{"formula": "Mg5CdO6", "sg": "P-6m2", "case": "lattice parameters set to Mg5ZnO6 values", "xc": "r2SCAN meta-GGA", "median energy of optical transitions [eV]": 10.93}
{"formula": "LiSr2NS", "sg": "P4/mmm", "xc": "HSE06+BSE", "median energy of optical transitions [eV]": 4.568}